Y2TaNbSn2 (P-4m2) was studied in HSE06 (remark: without LO-TO splitting), where its highest phonon wavenumber at q = 0 (without LO–TO splitting) equals 214 cm-1.

CsAuTeSe2 (C2/c) was studied in PBEsol (remark: without LO-TO splitting), where its highest phonon wavenumber at q = 0 (without LO–TO splitting) equals 228 cm-1.

LaN2OTa (P2_1/c, no. 14) was studied in MACE-MPA-0 (machine-learned potential) (remark: without LO-TO splitting), where its highest phonon wavenumber at q = 0 (without LO–TO splitting) equals 892 cm-1.

Within rVV10, C4H6O2S2 (P-1, no. 2) (remark: without LO-TO splitting) is found to have a highest phonon wavenumber at q = 0 (without LO–TO splitting) of 3066 cm-1.

CoO3Pd (R3c, no. 161) was studied in PET-OMAD-S (machine-learned potential) (remark: without LO-TO splitting), where its highest phonon wavenumber at q = 0 (without LO–TO splitting) equals 591 cm-1.

Ba3ScCo2O9 (P-3m1) was studied in CHGNet 0.3.0 (machine-learned potential) (remark: without LO-TO splitting), where its highest phonon wavenumber at q = 0 (without LO–TO splitting) equals 537 cm-1.

Within r2SCAN, CsCl-type NpSe (remark: doubtful; without LO-TO splitting) is found to have a highest phonon wavenumber at q = 0 (without LO–TO splitting) of 118 cm-1.

LaAuCu4 (F-43m) was studied in r2SCAN (remark: without LO-TO splitting), where its highest phonon wavenumber at q = 0 (without LO–TO splitting) equals 238 cm-1.

WTiCSi (R3m) was studied in PET-MAD-S 1.6 (machine-learned potential) (remark: without LO-TO splitting), where its highest phonon wavenumber at q = 0 (without LO–TO splitting) equals 654 cm-1.

Cd3Hg2S6Zn (P3m1, no. 156) was studied in r2SCAN (remark: without LO-TO splitting), where its highest phonon wavenumber at q = 0 (without LO–TO splitting) equals 324 cm-1.

Within PET-MAD-S 1.6 (machine-learned potential), AlAuZr (Imma, no. 74) (remark: without LO-TO splitting) is found to have a highest phonon wavenumber at q = 0 (without LO–TO splitting) of 403 cm-1.

A 2D sheet of S2Ti (strained +3% along both in-plane axes) was studied in r2SCAN (remark: without LO-TO splitting), where its highest phonon wavenumber at q = 0 (without LO–TO splitting) equals 366 cm-1.

Co6Si4Ta (P-6m2, no. 187) was studied in PET-OMat-S (machine-learned potential) (remark: without LO-TO splitting), where its highest phonon wavenumber at q = 0 (without LO–TO splitting) equals 456 cm-1.

Within PET-OMat-S (machine-learned potential), In5AlAs4Sb2 (Pmm2) (remark: without LO-TO splitting) is found to have a highest phonon wavenumber at q = 0 (without LO–TO splitting) of 303 cm-1.

Within PET-OMat-S (machine-learned potential), AgAlCuSc (F-43m, no. 216) (remark: without LO-TO splitting) is found to have a highest phonon wavenumber at q = 0 (without LO–TO splitting) of 245 cm-1.

Cs4NiPtSe4 (Cm) was studied in SevenNet-l3i5 (machine-learned potential) (remark: without LO-TO splitting), where its highest phonon wavenumber at q = 0 (without LO–TO splitting) equals 210 cm-1.